Computed values

1. Ca9O2Sn3 (P-3m1), (0001)-oriented surface, top layer Ca3Sn, then O, Ca3Sn and O: r2SCAN work function Φ 3.30 eV
2. Mg3O8V2 (Cmce), neutral missing vanadium atom, V-rich: r2SCAN defect formation energy 13.15 eV
3. GaInO4Zn (R3m), substitutional Y on the Zn site, in the growth that favours it most: r2SCAN with HSE06 band edges (remark: further charges may be stable) defect formation energy at mid-gap -0.52 eV
4. Ag3BiO3 (I41), substitutional C on the O site, site 8b at 0.04 0.91 0.66: HSE06 (2+/+) charge transition level above the VBM 0.69 eV, (2+/+) charge transition level below the CBM 1.93 eV
5. monoclinic AlNbO4 (C2/m), substitutional W on the Nb site: HSE06 (+/0) charge transition level above the VBM 3.31 eV, (+/0) charge transition level below the CBM 1.36 eV
6. Ba3Cu2O5 (Immm), (001) surface, ending in BaO over CuO, from the bulk band edges: r2SCAN electron affinity (EA) 1.38 eV
7. Cl2HPa (R3m): r2SCAN+rVV10 monolayer thickness excluding van der Waals radii 3.77 Å, relaxation strain of the exfoliated layer 0.0 %, centre-to-centre layer separation in the crystal 6.66 Å, min. interlayer contact length 3.64 Å
8. Ge, Ga migration by the interstitial mechanism, diamond-cubic, charge +1: r2SCAN 3D migration barrier 1.13 eV
9. Ba3Ca2N6Si2 (C2/c), substitutional Pm on the Ca site, in the growth that favours it most: r2SCAN with HSE06 band edges (remark: further charges may be stable) defect formation energy at mid-gap 0.04 eV
10. BaFeO5Sr2 (Immm), (0 1 3)-oriented surface, top layer half a plane of FeO, then O: r2SCAN magnetic moment within the atomic spheres of the uppermost Fe atoms 3.60 Bohr magnetons
11. Ca5Pt2 (C2/c), (0 0 1)-oriented surface, top layer Ca, then Ca and CaPt and, on the other side, top layer Ca, then CaPt: r2SCAN mean surface excess energy per unit area 0.76 J m⁻², mean surface stress (fxx + fyy)/2 (tension positive) 0.9 N/m
12. monoclinic O2Zr, interstitial Cu diffusion, q=+1: HSE06 migration energy for two-dimensional diffusion in the (1 0 0) plane 1.68 eV
13. C18H12Dy2O14 (P-1), (110) surface, ending in H (out of HO) over O (out of HO), half a plane of H, H (out of HO), O (out of HO) and 2 C: r2SCAN+rVV10 (remark: 4f levels left out) computed E_gap at the surface 2.40 eV
14. ordered Hf0.5Ti0.5O2 (I41/a), missing O atom: HSE06 (remark: further charges may be stable) (2+/+) charge transition level above the VBM 3.49 eV, (2+/+) charge transition level below the CBM 1.48 eV, (+/0) charge transition level above the VBM 4.08 eV, (+/0) charge transition level below the CBM 0.88 eV
15. ordered Mg0.5Cd0.5Te (Pm), (0 0 1)-oriented surface, top layer half a plane of Cd, then 2 Te: r2SCAN+rVV10 mean surface excess energy per unit area 0.53 J m⁻², mean surface stress (fxx + fyy)/2 (tension positive) 0.4 N/m
16. ordered In0.5Al0.5P (I-42d), substitutional Mg on the Al site: r2SCAN with HSE06 band edges number of unpaired electrons (q = 0) 1, number of unpaired electrons (q = -1) 0.00